Simulation summary

PET-MAD-S 1.6 (machine-learned potential) predicts that the (112̄0) surface plane of Mg₂Pb₃S₄Se [R3̄m, #166] (8.0-Å-thick slab) (remark: doubtful: the cells may differ in a second way, such as a distortion that only some of them made, so their differences needn't come from the stated change) has a surface energy σ of 0.35 J/m^2.
r2SCAN gives the (010) surface plane of ScTe₃Y [P2₁/m, #11] (8.4-Å-thick slab) a surface energy σ of 0.54 J/m^2.
PBEsol predicts that the (0001) surface of Ba3RhC3N3 [P63/m] (11.5 Å film) has a surface energy σ of 0.55 J/m^2.
MACE-MPA-0 (machine-learned potential) predicts that the (101) surface plane of Ca₃N₆W₂ [I4/mmm, #139] (7.6-Å-thick slab) has a surface energy σ of 1.00 J/m^2.
PBEsol predicts that the (110) surface of Ca3In3Sn2 [Cmcm] (8.7 Å film) has a surface energy σ of 0.79 J/m^2.
r2SCAN gives the (101) surface plane of SnTa₂ [I4/mmm, #139] (9.8-Å-thick slab) a surface energy σ of 2.49 J/m^2.
PBEsol gives the (010) surface plane of N₂S₂SeY₄ [C2/m, #12] (7.6-Å-thick slab) a surface energy σ of 1.19 J/m^2.
r2SCAN+SOC gives the (112̄0) surface plane of Ga₄MgYb [P6̄m2, #187] (10.9-Å-thick slab) (remark: doubtful: it includes the strain energy of another functional's geometry) a surface energy σ of 1.04 J/m^2.
TM gives the (010) surface plane of BiCaO₃ [P2₁/c, #14] (9.0-Å-thick slab) (remark: doubtful: it includes the strain energy of another functional's geometry) a surface energy σ of 0.87 J/m^2.
HSE06 gives the (11-20) surface of InNiO3 [R3c] (7.8 Å film) (remark: doubtful: it includes the strain energy of another functional's geometry) a surface energy σ of 0.94 J/m^2.
PBEsol gives the (010) surface plane of La₂O₆TiZn [P2₁/c, #14] (11.2-Å-thick slab) a surface energy σ of 1.05 J/m^2.
MACE-MPA-0+D3(BJ) (machine-learned potential) gives the (001) surface of RbBS3 [P21/c] (11.2 Å film) a surface energy σ of 0.50 J/m^2.
r2SCAN+SOC predicts that the (11-20) surface of Sc4Au2CuGa [R-3m] (11.7 Å film) (remark: doubtful: it includes the strain energy of another functional's geometry) has a surface energy σ of 1.26 J/m^2.
MACE-MPA-0 (machine-learned potential) predicts that the (010) surface plane of FeGe₄La₂ [Amm2, #38] (8.7-Å-thick slab) has a surface energy σ of 1.09 J/m^2.
PBEsol gives the (001) surface of La4YSe5 [I4/m] (6.0 Å film) a surface energy σ of 0.53 J/m^2.
PET-MAD-S 1.6 (machine-learned potential) gives the (110) surface plane of AlTi₂W [P4/mmm, #123] (4.6-Å-thick slab) a surface energy σ of 2.33 J/m^2.
HSE12s predicts that the (311) surface of Mg2Si [Fm-3m] (11.4 Å film) (remark: doubtful: it includes the strain energy of another functional's geometry) has a surface energy σ of 1.24 J/m^2.
r2SCAN+D4 gives the (0001) surface plane of hcp Ca (12.8-Å-thick slab) (remark: doubtful: it includes the strain energy of another functional's geometry) a surface energy σ of 0.52 J/m^2.
r2SCAN+rVV10 predicts that the (010) surface plane of O₅Sc₂Sr₂ [C2/m, #12] (8.2-Å-thick slab) has a surface energy σ of 1.25 J/m^2.
HSE06 gives the (101̄0) surface plane of La₃PtRh₂Sn₃ [P6̄2m, #189] (19.4-Å-thick slab) (remark: doubtful: it includes the strain energy of another functional's geometry) a surface energy σ of 1.10 J/m^2.
TPSS gives the (100) surface of CrAsTe [Pca21] (12.6 Å film) (remark: doubtful: it includes the strain energy of another functional's geometry) a surface energy σ of 0.70 J/m^2.
mBEEF predicts that the (010) surface plane of Be₂Te₃Zn [Cc, #9] (18.3-Å-thick slab) (remark: doubtful: it includes the strain energy of another functional's geometry) has a surface energy σ of 0.35 J/m^2.
r2SCAN predicts that the (100) surface plane of BaIn₃Mg [I4̄m2, #119] (7.2-Å-thick slab) has a surface energy σ of 0.76 J/m^2.
r2SCAN gives the (112̄0) surface plane of PdSbSr [P6₃/mmc, #194] (9.0-Å-thick slab) a surface energy σ of 0.92 J/m^2.
r2SCAN gives the (101̄0) surface plane of AlFe₃ [P6₃/mmc, #194] (8.8-Å-thick slab) a surface energy σ of 1.97 J/m^2.
PBEsol gives the (100) surface plane of ordered W₀.₂₅Mo₀.₇₅C [Pmn2₁, #31] (5.8-Å-thick slab) a surface energy σ of 3.85 J/m^2.
PET-OMat-S (machine-learned potential) gives the (110) surface plane of PdPt₄Ti₅ [P4/mmm, #123] (5.9-Å-thick slab) a surface energy σ of 1.92 J/m^2.
AM05 gives the (001) surface plane of monoclinic wolframite-type CuO₄W [P2/c, #13] (10.0-Å-thick slab) (remark: not the ground state; doubtful: it includes the strain energy of another functional's geometry) a surface energy σ of 0.89 J/m^2.
HSE06 predicts that the (010) surface plane of MgPt₂Sn₃Sr₂ [Cm, #8] (8.8-Å-thick slab) (remark: doubtful: it includes the strain energy of another functional's geometry) has a surface energy σ of 0.92 J/m^2.
r2SCAN predicts that the (100) surface plane of HRbS [Cmcm, #63] (12.2-Å-thick slab) has a surface energy σ of 0.20 J/m^2.
PBEsol gives the (010) surface plane of AgSrTe₃V [P2₁/m, #11] (4.2-Å-thick slab) a surface energy σ of 0.41 J/m^2.
HSE06 predicts that the (112̄0) surface plane of Cu₂PdSn₂ [P6̄m2, #187] (4.4-Å-thick slab) (remark: doubtful: it includes the strain energy of another functional's geometry) has a surface energy σ of 0.73 J/m^2.